| Compound | Symmetry | Theory | Valence-band separation E_v1 − E_v2 [eV] |
|---|---|---|---|
| C13H14O2S2 | P-1 | r2SCAN+rVV10 | 0.01 |
| monoclinic Hg2SeO2F2 | P2/c | r2SCAN+rVV10 | 0.14 |
| rhombohedral K2GePoO6 | R3 | r2SCAN | 0.01 |
| trigonal MgLaNaH6 | P3 | r2SCAN | 0.15 |
| triclinic C9H9NO2 | P-1 | r2SCAN+rVV10 | 0.00 |
| Tl3Y2BiS6 | C2/m | r2SCAN+rVV10 | 0.96 |
| monoclinic Lu3PO3 | C2/m | r2SCAN | 0.05 |
| KAg2AsO4 | I-42m | r2SCAN | 1.02 |
| BaCu2O4 | I41/a | r2SCAN | 0.00 |
| formic acid (CH2O2) | Pna21 | r2SCAN+rVV10 | 0.00 |
| monoclinic TmBaF5 | C2/c | r2SCAN | 0.03 |
| LiYP4O12 | C2/c | r2SCAN | 0.00 |
| monoclinic Na2CaMgP2O8 | P2_1/c | r2SCAN | 0.00 |
| trigonal BiCaTlI6 | P312 | r2SCAN+rVV10 | 0.33 |
| rhombohedral CaRb4F6 | R-3c | r2SCAN | 0.00 |
| Fr2YAgCl6 | Fm-3m | r2SCAN+rVV10 | 0.00 |